| crystal | space group | system | method | result |
|---|---|---|---|---|
| B1 NaI | - | (111) biaxial strain, ε = -0.5% | PET-OMAD-S+D3(BJ) (machine-learned potential) | energy relative to the unstrained structure 0.150 meV per atom; average in-plane stress (σ_xx + σ_yy)/2 (tensile > 0) -0.153 GPa |
| barium scandium niobium oxide (Ba2ScNbO6) | P4/mmm | (001) biaxial strain, ε = -2% | GGA-PBEsol | energy relative to the unstrained structure 13.40 meV per atom; average in-plane stress (σ_xx + σ_yy)/2 (tensile > 0) -7.889 GPa |
| zinc oxide (ZnO) | - | (11-20) biaxial strain, ε = -3% | rigid-ion Morse (force field) | energy relative to the unstrained structure 8.462 meV per atom; average in-plane stress (σ_xx + σ_yy)/2 (tensile > 0) -3.417 GPa |
| cubic SrTiO3 | - | +3% [001] uniaxial strain | rigid-ion Morse (force field) | energy relative to the unstrained structure 5.264 meV per atom; σ_uniaxial (tensile > 0) 4.513 GPa |
| WSe2 | - | sheet, +6% uniaxial strain in its plane, at right angles to a shortest lattice vector, other dimensions held | GGA-PBEsol | energy relative to the unstrained structure 42.65 meV per atom; uniaxial stress (tension positive) 6.889 N/m |
| TiSiC2 | P3m1 | +3% uniaxial strain along [1-100] | PET-OMAD-S (machine-learned potential) | energy relative to the unstrained structure 8.330 meV per atom; σ_uniaxial (tensile > 0) 7.597 GPa |
| titanium vanadium germanide (TiVGe4) | F222 | (001) biaxial strain, ε = -2.4% | PET-OMAD-S (machine-learned potential) | energy relative to the unstrained structure 13.62 meV per atom; average in-plane stress (σ_xx + σ_yy)/2 (tensile > 0) -6.460 GPa |
| FeNiB2 | Pmn21 | -1.2% biaxial strain in the (001) plane | GGA-PBE | energy relative to the unstrained structure 3.411 meV per atom; average in-plane stress (σ_xx + σ_yy)/2 (tensile > 0) -5.850 GPa |
| rock salt AlN | - | (111) biaxial strain, ε = -2% | MACE-MPA-0 (machine-learned potential) | energy relative to the unstrained structure 15.11 meV per atom; average in-plane stress (σ_xx + σ_yy)/2 (tensile > 0) -15.31 GPa |
| β-Sn3N4 | - | (0001) biaxial strain, ε = +3% | GGA-PBEsol | energy relative to the unstrained structure 19.27 meV per atom; average in-plane stress (σ_xx + σ_yy)/2 (tensile > 0) 6.155 GPa |
| Ba2GaTaO6 | P4/mmm | +2.4% biaxial strain in the (100) plane, other dimensions held | GGA-PBEsol | energy relative to the unstrained structure 16.21 meV per atom; average in-plane stress (σ_xx + σ_yy)/2 (tensile > 0) 7.694 GPa |
| 2H-MoTe2 | P63/mmc | -2% biaxial strain in the (0001) plane | rev-vdW-DF2 | energy relative to the unstrained structure 10.20 meV per atom; average in-plane stress (σ_xx + σ_yy)/2 (tensile > 0) -3.248 GPa |